First-principles data

With r2SCAN+rVV10, we obtain for the (01-12) surface of Cs3Tl2Cl9 (R-3c) (ending in half a plane of Cl over Cs) a Δz of surface Cl (positive away from the slab center) of 0.00 Å. With r2SCAN meta-GGA, we obtain for Sc3S2 (R-3m) a net magnetization of 0.17 μ_B/atom. In the lab, SiC (phase not stated) shows a work function of 3.5 eV (thermionic emission). With r2SCAN meta-GGA, we obtain for a (10-10)-oriented surface of SiC (silicon carbide) (P63mc) (terminated by SiC (out of Si5C5) over Si4C4 (out of Si5C5) and Si6C6) an electron work function of 4.77 eV. Calculations on a neutral Mg vacancy (Vac_Mg) in VMg2BiO6 (Cmcm) (Mg-rich) with r2SCAN meta-GGA yield a change in total magnetic moment of 0.0 μ_B. Calculations on Cr3SeI6Br (P3m1) with HSE06 hybrid DFT yield a calculated monolayer bandgap Eg of 1.47 eV. Calculations on a hexagonal iron germanide(0001) slab (P6/mmm) (terminated by 2 Ge over Fe3Ge) with r2SCAN meta-GGA yield an electron work function of 4.94 eV. Calculations on a Fe2LaP2(001) slab (I4/mmm) (terminated by La over P and, on the other side, terminated by P over 2 Fe) with r2SCAN meta-GGA yield an average surface energy of 1.35 J/m2 and an isotropic part of the mean tensile surface stress of -1.0 N/m. With r2SCAN meta-GGA, we obtain for a neutral O vacancy (V_O) in CdMg3O4 (Pmn21) (Wyckoff position 2a at (0, 0.2, 0.63), O-rich limit) an unrelaxed defect formation energy of 5.52 eV and a change in total magnetic moment of 0.0 μ_B. With r2SCAN meta-GGA, we obtain for a self-trapped hole in CuNbO3 (P21/c) an E_trap of 0.27 eV, a trap level above the valence band edge of 0.74 eV and a distortion energy E_dist of 0.47 eV. With r2SCAN with HSE06 band edges, we obtain for N vacancy in Al2(CN2)3 (R-3c) (remark: further charges may be stable) a no. of unpaired electrons for defect charge +1 of 0.00 and a no. of unpaired electrons for defect charge 0 of 1. Calculations on a neutral Li vacancy (V_Li) in LiBC4N4 (lithium tetracyanoborate) (P-43m) (Li-rich) with r2SCAN meta-GGA yield a ΔEf of 8.07 eV. With r2SCAN meta-GGA, we obtain for a Ga2Ti5C3(10-11) slab (R-3m) (terminated by Ti over C, Ga, Ti and Ti and, on the other side, terminated by Ga over Ti, Ti, C, C and Ti) an average surface energy of 2.29 J/m2 and an isotropic part of the mean tensile surface stress of 1.7 N/m. With r2SCAN meta-GGA, we obtain for Pd3SrO4 (Pm-3n) an enthalpy of formation of -1.31 eV per atom. Calculations on a Pd5Ba(0001) slab (P6/mmm) (terminated by half a layer of BaPd2 over 3 Pd) with r2SCAN meta-GGA yield a surface energy σ of 1.49 J/m2. With r2SCAN meta-GGA, we obtain for a neutral Zn vacancy (V_Zn) in ZnS (zinc sulfide) (P3m1) (Wyckoff position 1a at (0, 0, 0.25), Zn-rich limit) an unrelaxed defect formation energy of 4.78 eV. Calculations on Ca on the Al site adjacent to the H interstitial (Ca_Al–H_i) in wurtzite aluminum nitride (P63mc) with PBE0 yield an E(1+/0) - E_VBM of 0.87 eV and an E(0/2-) - E_VBM of 4.55 eV. With HSE06 hybrid DFT, we obtain for a ZrBaN2(101) slab (P4/nmm) (terminated by Ba over N, from the bulk band edges) an electron affinity (EA) of 0.93 eV. With RPA+ on HSE06's orbitals, we obtain for Li migration by the interstitial mechanism in Si (diamond-cubic, charge +1) an activation energy for 3D migration of 0.64 eV. In experiments on Zn2SnO4 (Fd-3m), the electron affinity is 4.33 eV. With r2SCAN meta-GGA, we obtain for a (110)-oriented surface of Zn2SnO4 (zinc orthostannate) (Cmmm) (terminated by Zn over O, from the bulk band edges) an electron affinity (EA) of 5.12 eV. Calculations on Cu on the Hf site (Cu_Hf) in HfZrO4 (HZO) (Cmmm) with HSE06 hybrid DFT yield a no-phonon line energy for hole trapping by the defect in charge state -3 of 3.67 eV, a lattice relaxation energy for hole capture by the -3 charge state of 1.10 eV, an average phonon energy for hole capture in charge state -3 of 68 meV, a Huang–Rhys factor (lower bound) for hole capture in the -3 charge state of 16.1, a classical barrier ΔEb for non-radiative hole capture in the -3 charge state of 1.49 eV and a photoluminescence peak energy for radiative recombination of a valence-band hole with the defect in charge state -3 of 2.56 eV. With HSE06 hybrid DFT, we obtain for a NdSBr(010) slab (P21/c) (terminated by S over Br, from the bulk band edges) (remark: 4f levels left out) an IP of 7.24 eV. Calculations on an Al10V(110) slab (Fd-3m) (terminated by 3 Al (out of 5 Al) over VAl) with r2SCAN meta-GGA yield an electron work function of 4.25 eV. Calculations on a BiGaPt2Zr2(101) slab (I-42d) (terminated by half a layer of Pt over ZrBi, from the bulk band edges) with r2SCAN meta-GGA yield an electron affinity (EA) of 3.24 eV. With HSE06 on a learned potential's paths, we obtain for V_Sc migration in Ga3ScN4 (Cm) (ion charge: 3, path: the easiest) an Em of 1.04 eV. With HSE06 hybrid DFT, we obtain for a FeC6H2O4N2·2H2O(110) slab (P-1) (terminated by O over 2 H, from the bulk band edges) an IP of 5.85 eV. With r2SCAN with HSE06 band edges, we obtain for a H vacancy (V_H) in Na2LiN3H6 (P42/m) (Wyckoff position 8k (0.24, 0.31, 0.43)) (remark: further charges may be stable) a no. of unpaired electrons for defect charge 0 of 1 and a no. of unpaired electrons for defect charge -1 of 0.00. Calculations on a native Al interstitial (Al_i) in spinel zinc thioaluminate with r2SCAN with HSE06 band edges yield an E(1+/0) - E_VBM of 2.70 eV, an E_CBM - E(1+/0) of 0.73 eV, an E(0/1-) - E_VBM of 3.06 eV and an E_CBM - E(0/1-) of 0.37 eV. Calculations on a ScSr3Sb3(010) slab (P21/c) (terminated by Sb over Sr, half a layer of Sr, half a layer of Sr and ScSb2) with r2SCAN+rVV10 yield a surface energy σ of 0.86 J/m2. With HSE06 hybrid DFT, we obtain for an InBiS3(001) slab (Pnma) (terminated by S over Bi, from the bulk band edges) an electron affinity (EA) of 4.28 eV. With r2SCAN meta-GGA, we obtain for a neutral Sr vacancy (V_Sr) in In5Sr3 (Cmcm) (4c site (0, 0.13, 0.25), under Sr-rich conditions) an unrelaxed defect formation energy of 2.47 eV. With r2SCAN with HSE06 band edges, we obtain for Al on the Mg site (Al_Mg) in MgSnN2 (magnesium tin nitride) (I-42d) (reservoirs: phases into which the host would decompose) a defect formation enthalpy with the Fermi energy at midgap of -0.26 eV. With r2SCAN+U, we obtain for a neutral Ni vacancy in Ba2Ni7F18 (P-1) (site 2i at 0.39 0.28 0.38, Ni-rich) a ΔEf of 6.37 eV.